Calculations on the F-43m phase of ZnSe with Br-for-Se substitution at 6.25% of the Se positions (doping level 1.4×10²¹ cm⁻³) (regularly spaced neutral dopants, constrained to the pristine r2SCAN cell, no SO coupling) with DFT (r2SCAN) (remark: not checked against measurements; the sampled k-points may miss some valleys) yield an E$_{F}$ − E$_{C}$ of 1.346 eV.
With TASK on r2SCAN+rVV10 geometries, we obtain for HfS$_{2}$ (P-3m1) with 2.08% Br substitution for S (6.2×10²⁰ cm⁻³) (layered bulk crystal, periodic neutral dopants, pristine r2SCAN+rVV10 cell, no SOC) (remark: not checked against measurements) an E$_{F}$ − E$_{C}$ (rigid-band approximation, undoped host at the same electron concentration) of 0.112 eV and a density of states at the Fermi energy for a rigid-band model of the pristine host with equal electron density of 9.5e+21 per eV per cm³.
With HSE06 on r2SCAN geometries, we obtain for P63mc ZnO containing 2.6×10²¹ cm⁻³ of Ti_Zn substitutional defects (6.25% of Zn sites) (q = 0 dopants in a periodic supercell, undoped-host r2SCAN lattice parameters, site symmetry C$_{s}$, scalar-relativistic) (remark: not checked against measurements; another form is close in energy, and other methods may prefer it) an E$_{F}$ − E$_{C}$ of 1.762 eV.
Calculations on α-Ga$_{2}$O$_{3}$:Zr (R-3c) with Zr_Ga on 3.12% of Ga sites, 1.3×10²¹ cm⁻³ (regularly spaced neutral dopants, constrained to the pristine r2SCAN cell, no SO coupling) with HSE06 on r2SCAN geometries (remark: not checked against measurements) yield an ε$_{F}$ − ε$_{c}$ for the undoped host with a jellium background at matched electron concentration of 1.335 eV.
Calculations on InGaZnO4 (R3m) with Sc on 6.25% of the Zn sites (7.7×10²⁰ cm⁻³) (crystal with Ga and Zn in separate layers, periodic array of neutral dopants, at the undoped r2SCAN lattice, no spin-orbit coupling) with DFT (r2SCAN) (remark: not checked against measurements) yield an E$_{F}$ − E$_{C}$ (rigid-band approximation, undoped host at the same electron concentration) of 1.000 eV and a density of states at the Fermi energy for a rigid-band model of the pristine host with equal electron density of 1.5e+21 per eV per cm³.
With LAK on r2SCAN+rVV10 geometries, we obtain for Cl-substituted 2H-WSe$_{2}$ (P63/mmc, 2.08% of Se replaced, N_Cl = 6.7×10²⁰ cm⁻³) (layered bulk crystal, periodic neutral dopants, pristine r2SCAN+rVV10 cell, no SOC) (remark: not checked against measurements; the sampled k-points may miss some valleys) an ε$_{F}$ − ε$_{c}$ for the undoped host with a jellium background at matched electron concentration of 0.161 eV.
Calculations on Zn$_{2}$SnO$_{4}$ (P$_{4122}$):In_Zn 6.25%, 1.5×10²¹ cm⁻³ (neutral dopants periodically arranged on sites of symmetry 2 with 6-fold oxygen coordination, undoped lattice constants from r2SCAN, SOC omitted) with DFT (r2SCAN) (remark: not checked against measurements; another form is close in energy, and other methods may prefer it) yield an E$_{F}$ − E$_{C}$ of 1.386 eV.
With TASK on r2SCAN geometries, we obtain for cubic ZnS (F-43m) with Al/(Al+Zn) = 6.25% (1.6×10²¹ cm⁻³) (regularly spaced neutral dopants, constrained to the pristine r2SCAN cell, no SO coupling) (remark: not checked against measurements; the sampled k-points may miss some valleys) an ε$_{F}$ − ε$_{c}$ for the undoped host with a jellium background at matched electron concentration of 0.990 eV.